First-principles data

formula  symmetry  functional  result
monoclinic ScZr2Te4 (scandium zirconium telluride)  C2/m  r²SCAN+rVV10  Te 5p PDOS per atom integrated over occupied states 4.5; Te 5p-band center vs. EF (occupied states) -3.51 eV
monoclinic NaTl2SbCl6  P21/c  r²SCAN+rVV10  electron density-of-states effective mass 1.1 mₑ; conduction band effective density of states Nc at room temperature 2.9e+19 cm⁻³; energy separation to the next conduction band 0.02 eV; effective mass of holes 5.2 mₑ; valence band DOS mass 7.4 mₑ; VB effective density of states at room temperature 5.1e+20 cm⁻³
cubic ScNiPdGa intermetallic  F-43m  r2SCAN meta-GGA  imaginary part of the dielectric constant due to interband transitions at 0.5 eV 32; imaginary part of the dielectric constant due to interband transitions at 0.75 eV 22; imaginary part of the dielectric constant due to interband transitions at 1 eV 22; imaginary part of the dielectric constant due to interband transitions at 1.25 eV 31; imaginary part of the dielectric constant due to interband transitions at 1.5 eV 16; imaginary part of the dielectric constant due to interband transitions at 2 eV 10
Rb3SrCa2Cl9  P-3m1  r²SCAN+rVV10  mean Rb Bader volume 32.8 Å3; mean Sr Bader volume 17.5 Å3; mean Ca Bader volume 12.4 Å3; mean Cl Bader volume 37.0 Å3
Sc2TaRu3  Cmmm  r2SCAN meta-GGA  cell volume per atom 16.1 A^3/atom
monoclinic C10H8N2O8  P21/c  r²SCAN+rVV10  hole band mass in a direction inclined at 3° to [100] 4.9 mₑ; effective hole mass parallel to b 7.7 mₑ; valence-band hole effective mass at an angle of 3° to the reciprocal axis c* 29 mₑ
cubic Cr4SiSe8  F-43m  r²SCAN shifted to the HSE06 gap  α at 589 nm (direct transitions only) 17 per μm; theoretical maximum power conversion efficiency of a 0.5 μm thick solar cell from direct absorption 22.7 %
rhombohedral Ti3V3Au2 intermetallic  R32  r2SCAN meta-GGA  volume scaling exponent of the magnetic moment 2.74; bulk modulus under hydrostatic loading 145 GPa
Pd9PtSb2  P4/mmm  r2SCAN meta-GGA  450 nm reflectance 62 %; 550 nm reflectance 65 %; 633 nm reflectance 63 %; 650 nm reflectance 64 %
PdPtZnGa  F-43m  r2SCAN meta-GGA  mean Pd Bader volume 16.1 Å3; mean Pt Bader volume 19.4 Å3; mean Zn Bader volume 10.5 Å3; mean Ga Bader volume 11.2 Å3
orthorhombic Sc5TiRu6 intermetallic  Immm  r2SCAN meta-GGA  mean Sc Bader volume 9.9 Å3; mean Ti Bader volume 9.8 Å3; mean Ru Bader volume 22.0 Å3
messelite (Ca2Fe(PO4)2·2H2O)  -  r²SCAN+U  cell volume per atom 10.0 A^3/atom